First-principles data

formula & space group & system & functional & remark & result \\
\hline
In2Au8Ge & Immm & - & PET-MAD-S 1.6 (machine-learned potential) & - & bulk modulus K 99 GPa \\
Pb2In2KCs & P4mm & - & DFT-r2SCAN & doubtful & density of states N(E) averaged over approximately E_F ± 0.4 eV 0.194 states/eV per atom \\
La4PdRh3 & Cm & - & DFT-r2SCAN & - & avg. distance from Rh to its 9 NNs 3.041 Å; avg. distance from Pd to its 9 NNs 3.048 Å \\
MoCuO4-III & - & As-on-O substitution (next to 1 Mo), sublattice concentration 1/16 & DFT-r2SCAN & not the ground state & energy of substitution 3.06 eV \\
VCo3 & R-3m & (0001) surface, 8.0 Å film & r2SCAN+rVV10 & doubtful & total magnetic moment per atom 0.58 μB per atom \\
AuGa2 & I4/mmm & Sn substituting for Ga, under -1% of biaxial strain in the (001) plane, 1 in 16 & r2SCAN+D3(BJ) & - & density of states N(E) averaged over approximately E_F ± 0.4 eV 0.270 states/eV per atom \\
Ca2SnTe3 & Immm & - & DFT-HSE06 & - & mean atomic volume 32.6 Å³/atom \\
Eu2SO6 & C2/c & neutral interstitial H, 36 atoms/cell & DFT-r2SCAN & - & density of states N(E) averaged over approximately E_F ± 0.4 eV 0.330 states/eV per atom; electron spin polarization in an energy window around E_F 100 %; total magnetization of the cell 49 μB; max. atomic spin moment m_s 6.149 μB \\
FeRb2I4 & P21 & neutral missing Rb atom (7-fold site), 28 atoms/cell & HSE06+SOC & - & total magnetization of the cell 16.94 μB; max. atomic spin moment m_s 3.846 μB; magnitude of the largest atomic orbital magnetic moment 0.173 μB \\
AlGaIn4Sb6 & C2 & Sn-on-In substitution (site 1 of 4), x_Sn = 25% & r2SCAN+SOC & - & density of states N(E) averaged over approximately E_F ± 0.4 eV 0.389 states/eV per atom \\
MgLaPt & P4/nmm & Ag substituting for Mg, 1 in 8 & DFT-PBEsol & - & energy of substitution 0.01 eV \\
Mo2SSe2Te & - & two-dimensional crystal & r2SCAN+D3(BJ)-ATM & doubtful & IP 5.10 eV \\
VW3N4 & Imm2 & (100) surface, 4.2 Å film & DFT-r2SCAN & - & mean nearest-neighbour distance 2.053 Å; extent of the slab's atomic coordinates along the surface normal 2.673 Å; closest atom–atom distance 2.032 Å \\
ZnAl2Te4 & P-42m & Ga substituting for Al, 1 in 8 & vdW-DF-cx & doubtful: it includes the strain energy of another functional's geometry & energy of substitution 0.34 eV \\
nine-layer rhombohedral RuBaO3 & - & In-on-Ru substitution (site 1 of 2), sublattice concentration 1/6 & DFT-r2SCAN & - & unit cell dimension a 5.765 Å; unit-cell parameter c 22.08 Å; avg. dopant–NN distance (6 neighbors) 2.158 Å; relative change in volume per atom 2.927 % \\
Pb2SSe & I41/amd & (001) surface, 9.0 Å film & DFT-r2SCAN & - & surface energy γ 0.29 J/m2 \\